AgCuCdSiS4 (space group I-4)
functional: r2SCAN meta-GGA
one-dimensional rms displacement of Ag atoms at 298 K: 0.159 Å
one-dimensional rms displacement of Cu atoms at 298 K: 0.137 Å
one-dimensional rms displacement of Cd atoms at 298 K: 0.130 Å
one-dimensional rms displacement of Si atoms at 298 K: 0.092 Å
one-dimensional rms displacement of S atoms at 298 K: 0.108 Å

TaHoEu2O6 (space group P21/c)
functional: r2SCAN meta-GGA
one-dimensional rms displacement of Eu atoms at 298 K: 0.085 Å
one-dimensional rms displacement of Ho atoms at 298 K: 0.063 Å
one-dimensional rms displacement of Ta atoms at 298 K: 0.058 Å
one-dimensional rms displacement of O atoms at 298 K: 0.089 Å

Li2Ge4O9 (space group Pca21)
functional: r2SCAN meta-GGA
spontaneous polarisation: 3.8 μC/cm2
upper-bound estimate of the polarization reversal barrier Eb: 6.2 meV per atom
polar double-well depth (upper bound): 6.2 meV per atom
upper limit on the intrinsic ferroelectric switching field Esw: 35.9 MV/cm
total-energy difference E(nonpolar reference) − E(polar): 6.2 meV per atom

Ti2Sc2O7 (space group C2/m)
functional: r2SCAN meta-GGA
electron Fröhlich coupling constant: 4.66
average LO phonon energy: 88 meV

Co2Tb2I (space group P63/mmc)
functional: r2SCAN meta-GGA
percent a-axis strain at 1% volumetric strain: 0.28
axial strain εc (%) at a volume strain of 1%: 0.43

lead(II) oxide (space group Pmn21), 300 K
functional: r²SCAN+rVV10
κL: 4.1 W/(m·K)
κL (isotopically pure): 4.1 W/(m·K)
polycrystalline lattice thermal conductivity (100 nm grain size): 3.3 W/(m·K)
lattice thermal diffusivity: 2.1 mm²/s
CV: 1.98 MJ/(m³ K)
anharmonic phonon linewidth as a percentage of phonon frequency (weighted by heat capacity): 6.0
measured: PbO (phase not stated): thermal conductivity = 2.77 W/(m K) (ceramic, 311 K, not fully dense, bulk density 7.98 g/cm3, high vacuum apparatus)

cubic perovskite NbBaO3 (space group Pm-3m), 300 K
functional: r2SCAN meta-GGA
frequency at 50% cumulative lattice thermal conductivity: 83 cm^-1
frequency at 90% cumulative lattice thermal conductivity: 325 cm^-1

SrGe2F6 (space group C2/m)
functional: r²SCAN and r²SCAN+rVV10
low-frequency dielectric constant: 7.0

tin monoxide (space group Pca21)
functional: r2SCAN meta-GGA
remark: signs depend on the cell's orientation
SHG tensor component d33: 10.4 pm/V
SHG tensor component d31: -1.64 pm/V
SHG tensor component d32: 0.18 pm/V

AgYBaSe2S (space group Cmcm), 300 K
functional: r²SCAN+rVV10
Λ_median of heat-carrying phonons: 30 nm
median group velocity of heat-carrying phonons: 2.0 km s⁻¹
median phonon scattering time for heat-carrying modes: 14 ps

CdCu2GeTeS3 (space group Cm), conduction electrons
functional: r²SCAN+SOC
remark: The undoped crystal's own electrons and holes change the coefficient by 10 μV/K or more up to 10¹⁸ per cm³ at 600 K and up to 10¹⁹ at 900 K, and the second set's often at heavier doping and lower temperature too. Those values hang on the gap, and on giving electrons and holes the same relaxation time. r2SCAN usually makes a gap too narrow. HSE06 gives these bands a gap of 1.17 eV
thermopower at 900 K for a doping level of 1e+18 cm⁻³: -219 μV K⁻¹
thermopower at 900 K for a doping level of 1e+19 cm⁻³: -231 μV K⁻¹
thermopower at 900 K for a doping level of 1e+20 cm⁻³: -135 μV K⁻¹

Ga2MgTe2Se2 (space group P1), 300 K
functional: r²SCAN+rVV10
κL: 5.2 W/(m·K)
κL (isotopically pure): 5.4 W/(m·K)
polycrystalline lattice thermal conductivity (100 nm grain size): 2.8 W/(m·K)
lattice thermal diffusivity: 3.8 mm²/s
CV: 1.37 MJ/(m³ K)
anharmonic phonon linewidth as a percentage of phonon frequency (weighted by heat capacity): 0.88